Compound	System	Theory	Remark	Result
aqueous-phase reaction of [Fe(CN)2(H2O)4]⁺ with CN⁻ giving [Fe(CN)3(H2O)3] + H2O	ligand, in any protonation state: cyanide	LC-ωPBE-D3(BJ)/SMD//B3LYP-D4 with no outer waters	the same calculation in ωB97M-V/SMD missed its lab check; the method's mean absolute error on like measurements is 10.4 log units	log10 of the stability constant at 25 °C 20.7
complex formation in water (SO3²⁻ + [Ce(H2O)8]³⁺ ⇌ [Ce(SO3)(H2O)7]⁺ + H2O)	ligand, in any protonation state: sulfite	ωB97M-V/SMD//B3LYP-D4 with 12 explicit outer waters	this method missed its lab check; the method's mean absolute error on like measurements is 2.5 log units	log10 of the stability constant at 25 °C 5.8; ΔG° of reaction at 25 °C -33.2 kJ mol⁻¹
substitution of H2O in [InBr(H2O)5]²⁺ by Br⁻ to give [InBr2(H2O)4]⁺ in water	-	ωB97M-V/SMD//B3LYP-D4 with no outer waters	this method missed its lab check; the method's mean absolute error on like measurements is 9.3 log units	log10 of the stability constant at 25 °C 10.4; ΔG° of reaction at 25 °C -59.1 kJ mol⁻¹
aqueous association reaction ZnI(H2O)5⁺ + I⁻ = ZnI2(H2O)2⁰ + 3 H2O	-	r²SCAN-D4/SMD//B3LYP-D4 with no outer waters	the same calculation in ωB97M-V/SMD missed its lab check; the method's mean absolute error on like measurements is 10.1 log units	log10 of the stability constant at 25 °C 5.9
solution-phase equilibrium C4H5NO4²⁻ + [Cu(H2O)6]²⁺ ⇌ [Cu(C4H5NO4)(H2O)2]⁰ + 4 H2O (solvent: water)	ligand, in any protonation state: L-aspartate	ωB97M-V/C-PCM//B3LYP-D4 with no outer waters	the same calculation in ωB97M-V/SMD missed its lab check	log10 of the stability constant at 25 °C 28.7
binding of Cl⁻ to [SnCl2(H2O)] in water to give [SnCl3]⁻ and H2O	-	r²SCAN-D4/SMD//B3LYP-D4 with no outer waters	the same calculation in ωB97M-V/SMD missed its lab check; the method's mean absolute error on like measurements is 10.1 log units	log10 of the stability constant at 25 °C 9.6
aqueous complexation of the [Cd(C2H4NO2)(H2O)4]⁺ cation by the C2H4NO2⁻ anion to produce [Cd(C2H4NO2)2(H2O)2] + 2 H2O	ligand, in any protonation state: glycinate	PBE0-D3(BJ)/SMD//B3LYP-D4 with 12 explicit outer waters	the same calculation in ωB97M-V/SMD missed its lab check; the method's mean absolute error on like measurements is 3.3 log units	log10 of the stability constant at 25 °C 2.4
aqueous-phase substitution reaction [Au(C3H4N2)(H2O)]⁺ + C3H4N2 → [Au(C3H4N2)2]⁺ + H2O	ligand, in any protonation state: imidazole	LC-ωPBE-D3(BJ)/SMD//B3LYP-D4 with no outer waters	the same calculation in ωB97M-V/SMD missed its lab check; the method's mean absolute error on like measurements is 10.4 log units	log10 of the stability constant at 25 °C 12.3
solution equilibrium [Ce(H2O)8]^3+ + P2O7^4- <=> [Ce(P2O7)(H2O)6]^- + 2 H2O (water as solvent)	ligand, in any protonation state: pyrophosphate	r²SCAN-D4/SMD//B3LYP-D4 with no outer waters	the same calculation in ωB97M-V/SMD missed its lab check; the method's mean absolute error on like measurements is 10.1 log units; Ce's f orbital was held fixed, which can move it by several kJ/mol	log10 of the stability constant at 25 °C 32.3
the aqueous equilibrium [Ce(H2O)8]³⁺ + NCS⁻ ⇌ [Ce(NCS)(H2O)7]²⁺ + H2O	ligand, in any protonation state: thiocyanate	r²SCAN-D4/SMD//B3LYP-D4 with no outer waters	the same calculation in ωB97M-V/SMD missed its lab check; the method's mean absolute error on like measurements is 10.1 log units; Ce's f orbital was held fixed, which can move it by several kJ/mol	log10 of the stability constant at 25 °C 4.5
[Co(H2PO4)2(H2O)4](aq) + H2PO4⁻(aq) ⇌ [Co(H2PO4)3(H2O)3]⁻(aq) + H2O	ligand, in any protonation state: phosphate	r²SCAN-D4/SMD//B3LYP-D4 with no outer waters	the same calculation in ωB97M-V/SMD missed its lab check; the method's mean absolute error on like measurements is 10.1 log units	log10 of the stability constant at 25 °C 4.7
solution-phase equilibrium HPO4²⁻ + [Pb(H2O)6]²⁺ ⇌ [Pb(HPO4)(H2O)4]⁰ + 2 H2O (solvent: water)	ligand, in any protonation state: phosphate	LC-ωPBE-D3(BJ)/SMD//B3LYP-D4 with no outer waters	the same calculation in ωB97M-V/SMD missed its lab check; the method's mean absolute error on like measurements is 10.4 log units	log10 of the stability constant at 25 °C 13.9
[Ni(C3H4N2)2(H2O)4]²⁺ + C3H4N2 ⇌ [Ni(C3H4N2)3(H2O)3]²⁺ + H2O in water	ligand, in any protonation state: imidazole	ωB97M-V/SMD//B3LYP-D4 with no outer waters	this method missed its lab check; the method's mean absolute error on like measurements is 9.3 log units	log10 of the stability constant at 25 °C 2.2; ΔG° of reaction at 25 °C -12.7 kJ mol⁻¹
complexation equilibrium [Au(C2H5NO2)(OH)(H2O)2]²⁺ + C2H4NO2⁻ ⇌ [Au(C2H4NO2)2]⁺ + 3 H2O in water	ligand, in any protonation state: glycinate	PBE0-D3(BJ)/SMD//B3LYP-D4 with 12 explicit outer waters	the same calculation in ωB97M-V/SMD missed its lab check; the method's mean absolute error on like measurements is 3.3 log units; a structure keeps a stray imaginary mode	log10 of the stability constant at 25 °C 17.5
complexation equilibrium [La(H3SiO4)(H2O)7]²⁺ + H3SiO4⁻ ⇌ [La(H3SiO4)2(H2O)6]⁺ + H2O in water	ligand, in any protonation state: silicate	PBE0-D3(BJ)/SMD//B3LYP-D4 with 12 explicit outer waters	the same calculation in ωB97M-V/SMD missed its lab check; the method's mean absolute error on like measurements is 3.3 log units	log10 of the stability constant at 25 °C 1.1
the aqueous equilibrium [VO(H2O)5]²⁺ + C2H4NO2⁻ ⇌ [VO(C2H4NO2)(H2O)3]⁺ + 2 H2O	ligand, in any protonation state: glycinate	PBE0-D3(BJ)/SMD//B3LYP-D4 with 12 explicit outer waters	the same calculation in ωB97M-V/SMD missed its lab check; the method's mean absolute error on like measurements is 3.3 log units; a structure keeps a stray imaginary mode	log10 of the stability constant at 25 °C 10.4
[Ca(H2O)9]²⁺(aq) + C10H12N2O8⁴⁻(aq) ⇌ [Ca(C10H12N2O8)(H2O)2]²⁻(aq) + 7 H2O	ligand, in any protonation state: ethylenediaminetetraacetate	r²SCAN-D4/SMD//B3LYP-D4 with no outer waters	the same calculation in ωB97M-V/SMD missed its lab check; the method's mean absolute error on like measurements is 10.1 log units	log10 of the stability constant at 25 °C 34.6
complexation equilibrium [Y(C2H4NO2)(H2O)6]²⁺ + C2H4NO2⁻ ⇌ [Y(C2H4NO2)2(H2O)4]⁺ + 2 H2O in water	ligand, in any protonation state: glycinate	LC-ωPBE-D3(BJ)/SMD//B3LYP-D4 with no outer waters	the same calculation in ωB97M-V/SMD missed its lab check; the method's mean absolute error on like measurements is 10.4 log units	log10 of the stability constant at 25 °C 11.0
[Ti(H2O)6]^3+ + NO3^- <=> [Ti(NO3)(H2O)5]^2+ + H2O (aqueous)	ligand, in any protonation state: nitrate	ωB97M-V/SMD//B3LYP-D4 with 12 explicit outer waters	this method missed its lab check; the method's mean absolute error on like measurements is 2.5 log units	log10 of the stability constant at 25 °C 1.2; ΔG° of reaction at 25 °C -7.1 kJ mol⁻¹
aqueous [In(C3H2O4)2(H2O)2]⁻ + C3H2O4²⁻ ⇌ [In(C3H2O4)3]³⁻ + 2 H2O	ligand, in any protonation state: malonate	r²SCAN-D4/SMD//B3LYP-D4 with 12 explicit outer waters	the same calculation in ωB97M-V/SMD missed its lab check; the method's mean absolute error on like measurements is 2.9 log units	log10 of the stability constant at 25 °C -3.1
aqueous-phase reaction of [Mn(H3SiO4)(H2O)5]⁺ with H3SiO4⁻ giving [Mn(H3SiO4)2(H2O)4] + H2O	ligand, in any protonation state: silicate	r²SCAN-D4/SMD//B3LYP-D4 with no outer waters	the same calculation in ωB97M-V/SMD missed its lab check; the method's mean absolute error on like measurements is 10.1 log units	log10 of the stability constant at 25 °C 9.7
the aqueous equilibrium [Cd(C3H2O4)(H2O)6] + C3H2O4²⁻ ⇌ [Cd(C3H2O4)2(H2O)3]²⁻ + 3 H2O	ligand, in any protonation state: malonate	ωB97M-V/SMD//B3LYP-D4 with 12 explicit outer waters	this method missed its lab check; the method's mean absolute error on like measurements is 2.5 log units; a structure keeps a stray imaginary mode	log10 of the stability constant at 25 °C 1.4; ΔG° of reaction at 25 °C -7.7 kJ mol⁻¹
solution equilibrium [Ce(H2O)8]^3+ + C10H12N2O8^4- <=> [Ce(C10H12N2O8)(H2O)2]^- + 6 H2O (water as solvent)	ligand, in any protonation state: ethylenediaminetetraacetate	ωB97M-V/SMD//B3LYP-D4 with 12 explicit outer waters	this method missed its lab check; the method's mean absolute error on like measurements is 2.5 log units	log10 of the stability constant at 25 °C 29.3; ΔG° of reaction at 25 °C -167.4 kJ mol⁻¹
solution-phase equilibrium C2H6O7P2²⁻ + [Zn(H2O)6]²⁺ ⇌ [Zn(C2H6O7P2)(H2O)4]⁰ + 2 H2O (solvent: water)	ligand, in any protonation state: 1-hydroxyethane-1,1-diphosphonate	r²SCAN-D4/SMD//B3LYP-D4 with no outer waters	the same calculation in ωB97M-V/SMD missed its lab check; the method's mean absolute error on like measurements is 10.1 log units	log10 of the stability constant at 25 °C 14.7